Computed values

* AlAu2Sc3 [P4/mmm, #123]: DFT (r2SCAN) (remark: metallic, and in good metals electrons carry most of the heat) B/G 2.57, longitudinal speed of sound 4.41 km s⁻¹, transverse acoustic velocity 2.23 km s⁻¹, mean acoustic wave velocity 2.50 km s⁻¹, Debye temperature 277 K, κph,min 0.68 W/m-K
* Ti3WAl2 [P4/mmm]: DFT (r2SCAN) (remark: metallic, and in good metals electrons carry most of the heat) B/G 2.03, longitudinal speed of sound 5.96 km s⁻¹, transverse acoustic velocity 3.25 km s⁻¹, mean acoustic wave velocity 3.62 km s⁻¹, Debye temperature 427 K, κph,min 1.1 W/m-K
* Sn2MnBa3O9 [P-3m1, #164]: r2SCAN+U B/G 1.50, longitudinal speed of sound 6.55 km s⁻¹, transverse acoustic velocity 3.89 km s⁻¹, mean acoustic wave velocity 4.31 km s⁻¹, Debye temperature 541 K, κph,min 1.4 W/m-K
* AuMn2N [P2_1/m, #11]: DFT (r2SCAN) (remark: metallic, and in good metals electrons carry most of the heat) B/G 2.68, longitudinal speed of sound 4.33 km s⁻¹, transverse acoustic velocity 2.16 km s⁻¹, mean acoustic wave velocity 2.42 km s⁻¹, Debye temperature 307 K, κph,min 0.87 W/m-K
* SrNi(CN)4·5H2O [C2/m, #12]: r2SCAN+rVV10 B/G 3.62, longitudinal speed of sound 4.12 km s⁻¹, transverse acoustic velocity 1.85 km s⁻¹, mean acoustic wave velocity 2.09 km s⁻¹, Debye temperature 283 K, κph,min 0.90 W/m-K
* Hf3MoC4 [R-3m]: DFT (r2SCAN) (remark: metallic, and in good metals electrons carry most of the heat) B/G 1.34, longitudinal speed of sound 6.74 km s⁻¹, transverse acoustic velocity 4.12 km s⁻¹, mean acoustic wave velocity 4.55 km s⁻¹, Debye temperature 594 K, κph,min 1.6 W/m-K
* IrRh3Nb4 [Pmmm, #47]: DFT (r2SCAN) (remark: metallic, and in good metals electrons carry most of the heat) B/G 2.79, longitudinal speed of sound 5.60 km s⁻¹, transverse acoustic velocity 2.76 km s⁻¹, mean acoustic wave velocity 3.10 km s⁻¹, Debye temperature 368 K, κph,min 0.99 W/m-K
* SrRhCuSb2 [P4/nmm]: DFT (r2SCAN) (remark: metallic, and in good metals electrons carry most of the heat) B/G 3.09, longitudinal speed of sound 3.99 km s⁻¹, transverse acoustic velocity 1.90 km s⁻¹, mean acoustic wave velocity 2.13 km s⁻¹, Debye temperature 225 K, κph,min 0.55 W/m-K
* Pt4Ni5 [I4/mmm, #139]: DFT (r2SCAN) (remark: metallic, and in good metals electrons carry most of the heat) B/G 2.76, longitudinal speed of sound 4.62 km s⁻¹, transverse acoustic velocity 2.28 km s⁻¹, mean acoustic wave velocity 2.56 km s⁻¹, Debye temperature 325 K, κph,min 0.93 W/m-K
* Zn6Ba5 [Cmmm, #65]: DFT (r2SCAN) (remark: metallic, and in good metals electrons carry most of the heat) B/G 3.79, longitudinal speed of sound 2.47 km s⁻¹, transverse acoustic velocity 1.09 km s⁻¹, mean acoustic wave velocity 1.23 km s⁻¹, Debye temperature 114 K, κph,min 0.25 W/m-K
* Sr6CdZrB6O18 [R-3, #148]: DFT (r2SCAN) B/G 1.86, longitudinal speed of sound 5.45 km s⁻¹, transverse acoustic velocity 3.05 km s⁻¹, mean acoustic wave velocity 3.40 km s⁻¹, Debye temperature 434 K, κph,min 1.2 W/m-K
* Sr2CuAu6Al [C2/m]: DFT (r2SCAN) (remark: metallic, and in good metals electrons carry most of the heat) B/G 3.21, longitudinal speed of sound 3.14 km s⁻¹, transverse acoustic velocity 1.47 km s⁻¹, mean acoustic wave velocity 1.66 km s⁻¹, Debye temperature 174 K, κph,min 0.42 W/m-K
* Pd9CoMn2 [P4/mmm, #123]: DFT (r2SCAN) (remark: metallic, and in good metals electrons carry most of the heat) B/G 2.84, longitudinal speed of sound 4.80 km s⁻¹, transverse acoustic velocity 2.35 km s⁻¹, mean acoustic wave velocity 2.64 km s⁻¹, Debye temperature 321 K, κph,min 0.88 W/m-K
* RhSbAs [P2_1/c, #14]: DFT (r2SCAN) B/G 1.61, longitudinal speed of sound 5.33 km s⁻¹, transverse acoustic velocity 3.11 km s⁻¹, mean acoustic wave velocity 3.44 km s⁻¹, Debye temperature 380 K, κph,min 0.88 W/m-K
* Au2NiSc [I-4m2, #119]: DFT (r2SCAN) (remark: metallic, and in good metals electrons carry most of the heat) B/G 2.67, longitudinal speed of sound 4.17 km s⁻¹, transverse acoustic velocity 2.09 km s⁻¹, mean acoustic wave velocity 2.34 km s⁻¹, Debye temperature 277 K, κph,min 0.73 W/m-K
* GaPtNi2 [P4/mmm, #123]: DFT (r2SCAN) (remark: metallic, and in good metals electrons carry most of the heat) B/G 2.32, longitudinal speed of sound 5.12 km s⁻¹, transverse acoustic velocity 2.68 km s⁻¹, mean acoustic wave velocity 3.00 km s⁻¹, Debye temperature 385 K, κph,min 1.1 W/m-K
* PtAs2 [Pa-3]: DFT (r2SCAN) B/G 1.54, longitudinal speed of sound 5.20 km s⁻¹, transverse acoustic velocity 3.07 km s⁻¹, mean acoustic wave velocity 3.40 km s⁻¹, Debye temperature 385 K, κph,min 0.91 W/m-K [experiment: Debye temperature 325 K (approximate)]
* Zn4ZrLa [P6/mmm, #191]: DFT (r2SCAN) (remark: metallic, and in good metals electrons carry most of the heat) B/G 1.64, longitudinal speed of sound 4.68 km s⁻¹, transverse acoustic velocity 2.71 km s⁻¹, mean acoustic wave velocity 3.01 km s⁻¹, Debye temperature 329 K, κph,min 0.76 W/m-K
* Ni2Pd5 [I4/mmm]: DFT (r2SCAN) (remark: metallic, and in good metals electrons carry most of the heat) B/G 2.98, longitudinal speed of sound 4.96 km s⁻¹, transverse acoustic velocity 2.39 km s⁻¹, mean acoustic wave velocity 2.68 km s⁻¹, Debye temperature 333 K, κph,min 0.94 W/m-K
* Ni4La3P4 [Immm, #71]: DFT (r2SCAN) (remark: metallic, and in good metals electrons carry most of the heat) B/G 1.70, longitudinal speed of sound 5.62 km s⁻¹, transverse acoustic velocity 3.22 km s⁻¹, mean acoustic wave velocity 3.58 km s⁻¹, Debye temperature 412 K, κph,min 1.0 W/m-K
* Al12Ga3Zn [P4/mmm, #123]: DFT (r2SCAN) (remark: metallic, and in good metals electrons carry most of the heat) B/G 2.85, longitudinal speed of sound 5.64 km s⁻¹, transverse acoustic velocity 2.76 km s⁻¹, mean acoustic wave velocity 3.10 km s⁻¹, Debye temperature 366 K, κph,min 0.98 W/m-K
* Ge2SeS [Pmc2_1, #26]: r2SCAN+rVV10 B/G 1.35, longitudinal speed of sound 3.53 km s⁻¹, transverse acoustic velocity 2.15 km s⁻¹, mean acoustic wave velocity 2.38 km s⁻¹, Debye temperature 251 K, κph,min 0.55 W/m-K
* V8Ta3Hf [P3m1, #156]: DFT (r2SCAN) (remark: metallic, and in good metals electrons carry most of the heat) B/G 5.78, longitudinal speed of sound 4.82 km s⁻¹, transverse acoustic velocity 1.81 km s⁻¹, mean acoustic wave velocity 2.05 km s⁻¹, Debye temperature 247 K, κph,min 0.77 W/m-K
* CoBa2F6 [P-1, #2]: r2SCAN+U B/G 2.36, longitudinal speed of sound 4.48 km s⁻¹, transverse acoustic velocity 2.33 km s⁻¹, mean acoustic wave velocity 2.61 km s⁻¹, Debye temperature 314 K, κph,min 0.83 W/m-K
* HfPd7As2 [I4/mmm]: DFT (r2SCAN) (remark: metallic, and in good metals electrons carry most of the heat) B/G 3.75, longitudinal speed of sound 4.50 km s⁻¹, transverse acoustic velocity 2.00 km s⁻¹, mean acoustic wave velocity 2.25 km s⁻¹, Debye temperature 264 K, κph,min 0.73 W/m-K
* CuH4P2O6 [P21/c]: DFT (r2SCAN) B/G 1.78, longitudinal speed of sound 4.33 km s⁻¹, transverse acoustic velocity 2.45 km s⁻¹, mean acoustic wave velocity 2.73 km s⁻¹, Debye temperature 370 K, κph,min 1.1 W/m-K
* PtMg2Ge [P2_1/m, #11]: DFT (r2SCAN) (remark: metallic, and in good metals electrons carry most of the heat) B/G 2.38, longitudinal speed of sound 4.12 km s⁻¹, transverse acoustic velocity 2.14 km s⁻¹, mean acoustic wave velocity 2.39 km s⁻¹, Debye temperature 272 K, κph,min 0.68 W/m-K
* SrGe2F6 [C2/c, #15]: DFT (r2SCAN) B/G 1.70, longitudinal speed of sound 2.99 km s⁻¹, transverse acoustic velocity 1.72 km s⁻¹, mean acoustic wave velocity 1.90 km s⁻¹, Debye temperature 213 K, κph,min 0.50 W/m-K
* La8NSe4S3 [R-3m, #166]: r2SCAN+rVV10 (remark: metallic, and in good metals electrons carry most of the heat) B/G 1.88, longitudinal speed of sound 4.78 km s⁻¹, transverse acoustic velocity 2.67 km s⁻¹, mean acoustic wave velocity 2.97 km s⁻¹, Debye temperature 299 K, κph,min 0.64 W/m-K
* RuGe2 [C2/m, #12]: DFT (r2SCAN) B/G 1.54, longitudinal speed of sound 5.81 km s⁻¹, transverse acoustic velocity 3.42 km s⁻¹, mean acoustic wave velocity 3.79 km s⁻¹, Debye temperature 452 K, κph,min 1.1 W/m-K
* Ga4FeMgO8 [Cm, #8]: r2SCAN+U B/G 3.42, longitudinal speed of sound 6.88 km s⁻¹, transverse acoustic velocity 3.15 km s⁻¹, mean acoustic wave velocity 3.55 km s⁻¹, Debye temperature 484 K, κph,min 1.5 W/m-K
* BaTl4 [C2/m]: DFT (r2SCAN) (remark: metallic, and in good metals electrons carry most of the heat) B/G 2.84, longitudinal speed of sound 2.17 km s⁻¹, transverse acoustic velocity 1.06 km s⁻¹, mean acoustic wave velocity 1.19 km s⁻¹, Debye temperature 111 K, κph,min 0.24 W/m-K